Simulation summary

IrGaInO6 (P-31c)
functional: DFT (r2SCAN)
1D u_rms(In) at 298 K: 0.065 Å
1D u_rms(Ga) at 298 K: 0.068 Å
1D u_rms(Ir) at 298 K: 0.053 Å
1D u_rms(O) at 298 K: 0.074 Å

GaCdSbTe (R3m)
functional: r2SCAN+rVV10 and r2SCAN
position of the strongest infrared absorption band: 211 cm⁻¹
intensity of the strongest IR band: 202 km/mol
IR intensity summed over all modes: 524 km/mol
wavenumber of the highest-lying longitudinal polar phonon: 219 cm⁻¹

CaLaAgF6 (P3), electrons
functional: r2SCAN + spin-orbit coupling
peak τ-scaled power factor σS²/τ at room temperature: 3.5 ×10¹⁰ W/(m K² s)
peak τ-scaled power factor σS²/τ at 600 K: 9.3 ×10¹⁰ W/(m K² s)
peak τ-scaled power factor σS²/τ at 900 K: 16 ×10¹⁰ W/(m K² s)

copper bismuth oxide (I4cm), temperature: 600 K
functional: DFT (r2SCAN)
median phonon mean free path for heat conduction: 19 nm
median group velocity of heat-carrying phonons: 2.1 km s⁻¹
τ_median of heat-conducting phonons: 9.4 ps

Na2MnGeO4 (Pc)
functional: r2SCAN+U
net magnetic moment μ: 0.0 Bohr magnetons per atom

3R-MoSe2 (R3m)
functional: r2SCAN+rVV10 and r2SCAN
remark: signs depend on the cell's orientation
piezoelectric matrix element d15 (strain-charge form): 0.4 pC/N
piezoelectric matrix element d22 (strain-charge form): -3.8 pC/N
piezoelectric matrix element d31 (strain-charge form): -0.1 pC/N
piezoelectric matrix element d33 (strain-charge form): 2.1 pC/N

In4S3 (Pnnm)
functional: r2SCAN + spin-orbit coupling
remark: The undoped crystal's own electrons and holes change the coefficient by 10 μV/K or more up to 10¹⁸ per cm³ at 900 K, and the second set's often at heavier doping and lower temperature too. Those values hang on the gap, and on giving electrons and holes the same relaxation time. r2SCAN usually makes a gap too narrow. HSE06 gives these bands a gap of 1.03 eV
S (undoped, 600 K): -199 uV/K
S (undoped, 900 K): -235 uV/K

Bi2TeSe2 (R3m)
functional: r2SCAN+rVV10 and r2SCAN
Fröhlich α (electrons): 0.428
polaron binding energy for electrons: 7.4 meV
m*_pol (electron): 0.17 m_0
αh: 0.589
hole polaron stabilization energy: 10 meV
hole-polaron mass m_pol: 0.35 m_0